DFT results

[r²SCAN] Hf5Si3 (P63/mcm), Fe atom occupying a Si lattice site, x_Fe = 16.7%: spin polarization P close to the Fermi level = 2.71 %
[GGA-PBEsol] MgPtSn (P-62m), (10-10) face, 10.7 Å thick layer: electron work function = 4.47 eV
[r²SCAN] wurtzite OZn (P63mc), Se atom occupying a Zn lattice site, 1 out of 18: energy of substitution = 5.08 eV
[r²SCAN] ordered Hg0.5Mg0.5Te (R3m), (11-20) face, 4.6 Å thick layer: surface formation energy = 0.23 J m-2
[r2SCAN+SOC] IrLa2Mg4Rh (Amm2), (010) face, 10.4 Å thick layer: electronic density of states near the Fermi level (within about 0.2 eV) = 0.597 states/eV per atom
[vdW-DF3-opt1] AgAl3Cu2Y3 (P-6): electronic density of states near the Fermi level (within about 0.4 eV) = 0.577 states/eV per atom
[GGA-PBEsol] InTa7 (Cmmm), Hg atom occupying an In lattice site, x_Hg = 16.7%: electronic density of states near the Fermi level (within about 0.4 eV) = 0.833 states/eV per atom
[GGA-PBEsol] Co3CuNi2S8 (R3m), neutral Cu on the Co site, pure-element reservoirs, 28-atom supercell: formation enthalpy = 1.68 eV
[GGA-PBEsol] IrPtSr2 (R3m): volume = 32.8 Å3/atom
[r²SCAN] Ag8P2Sb (C2/m): volume = 18.9 Å3/atom
[optB86b-vdW] MoSe4Ti (C2/m), nanosheet, thickness 1 layer: electron work function = 5.78 eV
[CAM-B3LYP] ordered PbSnSe0.5S1.5 (Cmmm): volume = 27.5 Å3/atom